barium-doped tetragonal ZrO2 (space group P42/nmc) with Ba on 9.38% of its cation sites and compensating vacancies on 4.69% of its O sites, 0 GPa, Zr29Ba3O61 quasirandom supercell, single configuration
functional: r2SCAN
remark: the same calculation in r2SCAN+rVV10 missed its lab check; the polar phase is strongly distorted; the tetragonal cell is distorted, and is tetragonal only on average
energy referenced to the polar Pca21 structure: -48.3 meV per formula unit

free pair of neutral boron and krypton atoms, lowest-lying state found, measured from the free-atom dissociation limit
functional: scalar-relativistic ωB97M-V
remark: not checked against measurements
V(r = 0.125 Å): 8573.3 eV
V(r = 0.15 Å): 6186.5 eV
V(r = 0.2 Å): 3552.8 eV
V(r = 0.25 Å): 2268.9 eV
V(r = 0.3 Å): 1562.7 eV
V(r = 0.35 Å): 1105.9 eV

p(2×1)-O/Mo(110) (0.5 ML, threefold hollow), N atom (bonded to H and 2 C, and to Mo of the surface; donating an H bond to O) of intact adsorbed HNMe2, areal coverage of 0.89 per square nanometer
functional: r2SCAN on r2SCAN+rVV10 geometries
Bader charge on N in the ground state: -1.17 e
QTAIM charge of N in the presence of the core hole, including the hole's charge: -1.21 e
Bader electrons gained by the adsorbate upon core-hole creation (overestimates the charge transfer): 0.33

one Ag atom on substrate-free monolayer 1H-MoS2 with an isolated O_S point defect in the top S sublayer, activated state for permeation through the membrane
functional: r2SCAN+rVV10
sheet distortion energy (E_dist): 7.43 eV

clean W(110) surface, reaction [CH3S]* + MoCl5 → Cl* + [CH3S]MoCl4 at a full inhibitor layer of methanethiol (bound by MeSH → CH3S* + ½ H2; 8.1 per nm²), less one molecule per cell,, 1.48 nm² periodic slab, gas held at 10 Pa
functional: transition-state theory on optB88-vdW//r2SCAN+rVV10
remark: not checked against measurements; each molecule is taken to wait as the bound ion; from a constrained structure, not a true saddle; the adsorbed precursor is ionized, so this holds only at about one per cell; the products lie above the transition state; the reference layer relaxed to a lower form; with estimated vibrations
log10 of the net rate per site in s⁻¹ at 250 °C, ignoring competing reactions: -3.8
log10 of the net rate per site in s⁻¹ at 400 °C, ignoring competing reactions: -0.4
log10 of the net rate per site in s⁻¹ at 550 °C, ignoring competing reactions: 1.3

IGZO (P2/m), (Hf_{In} + V_{Ga}) complex, Ga and Zn ordered in rows, charge -1, spin 1/2, on the In site with 6 O at a mean 2.19 Å, about C1 symmetry, nucleus: Zn with 4 O at 1.95 to 2.00 Å, 1.96 Å from the atom with the most spin, the lower in isotropic coupling's size of 2 such
functional: r2SCAN on HSE06 geometries
remark: the isotropic part lacks core polarization
⁶⁷Zn isotropic hyperfine interaction A_iso: -19.2 MHz
axial component (A∥ − A_iso)/2 of the ⁶⁷Zn hyperfine tensor: -2.66 MHz

aqueous cleavage of the Si-H bond of Si(OSiH3)3-H (a cluster model of silicon's native oxide) by water (helped by NH3), 3 extra explicit H2O, [etchant] = 1 M, associative pathway
functional: ωB97M-V/C-PCM//B3LYP-D4
remark: this method missed its lab check
activation free energy at 25 °C (largest rise from the reactants or any earlier minimum): 86.9 kJ/mol
log10 of the reaction rate per bond in 1/s from the Eyring equation at 25 °C with 1 M etchant: -2.4

atomic O adsorbed on Ir(111), with a quarter layer of O in fcc hollows (2×2), coverage 0.98 per nm²
functional: RPBE
shortest O(adsorbate)-Ir(surface) bond length: 2.04 Å

SiO2(101) (α-cristobalite, 4.9 single silanols/nm²), band of the rock of CH3 bonded to N (the 3rd highest in wavenumber of 3 such; 2 modes per cell) at the reacting site after the step O-Hf(C5H5)(NMe2)2* → O-HfH(C5H5)(NMe2)* + MeN=CH2 (earlier: HfCp(NMe2)3 binds at O-H and loses NMe2 as HNMe2), in-plane cell area of 1.6 nm²
functional: rev-vdW-DF2
remark: such values missed their lab check in r2SCAN+rVV10; the product may have lower forms
harmonic vibrational frequency (intensity-weighted average): 1046 1/cm

hydrogen-passivated Ge(100)-2×1 surface with one hydrogen atom on each dimer atom, etch step (*Ge)2(*GeH)GeF + HCl(g) → (*Ge)2GeClF + *GeH2 (HCl breaking the Ge-Ge dimer bond), simulation cell of 1.28 nm²
functional: HSE06-D3(BJ)//r2SCAN+rVV10 with a ωB97M-V cluster correction
remark: not checked against measurements
adsorption energy ΔE_ads of the unreacted species (more negative = more strongly bound): -0.33 eV
ΔE_rxn from isolated reactants to product: -0.81 eV

unsupported (101) nanosheet comprising 8 cationic layers of orthorhombic Pca21-HfO2, polar axis along c, 1 NH3 adsorbed on each surface per 36 Å² cell
functional: r2SCAN+rVV10
remark: not checked against measurements; it may have no barrier to the lower form; only metastable
average net cation charge from Bader analysis in cation layer 7, counted from the face with positive bound charge: 2.65 e
average net cation charge from Bader analysis in cation layer 8, counted from the face with positive bound charge: 2.61 e

the reaction CH3Cl* → CH3* + Cl* on Si-terminated CoSi2(111)
functional: RPBE//rev-vdW-DF2
remark: the reactant is unbound in this method, so this means little
intrinsic activation energy of the surface step, from the adsorbed reactant: 1.25 eV

Al/Ir-terminated IrAl(110) with adsorbed AlF2
functional: rev-vdW-DF2
shortest adsorbate-to-substrate Al–Ir bond distance: 2.53 Å
minimum Al-Al bond length between adsorbate and surface: 2.71 Å
shortest adsorbate-to-substrate F–Al bond distance: 1.92 Å
longest intra-adsorbate Al-F bond length: 1.81 Å

CH2OH* dissociation into CH2* and OH* on Ru(10-11)
functional: RPBE//rev-vdW-DF2
intrinsic activation energy of the surface step, from the adsorbed reactant: 0.59 eV

Au3Cd (Pm-3m)
functional: r2SCAN + spin-orbit coupling
remark: not checked against measurements
areal ballistic conductance for transport normal to the (001) plane: 0.811 ×10¹⁵ S/m²
areal ballistic conductance for transport normal to the (110) plane: 0.853 ×10¹⁵ S/m²
areal ballistic conductance for transport normal to the (111) plane: 0.827 ×10¹⁵ S/m²
ballistic conductance per area, mean over all planes: 0.830 ×10¹⁵ S/m²

clean w-ZnO(10-10), ligand transfer O* + Hhfac → O-H* + hfac*, which hands hfac to a top Zn atom (originally bonded to 3 O), surface area of 1.34 nm² per cell
functional: HSE06-D3(BJ)//r2SCAN+rVV10
remark: not checked against measurements
adsorption energy E_ads prior to reaction, with negative values for exothermic adsorption: -1.12 eV
reaction energy referenced to the separated reactants: -2.31 eV
reaction energy (from the separated reactants to the product, in the surface's lowest form found): -2.46 eV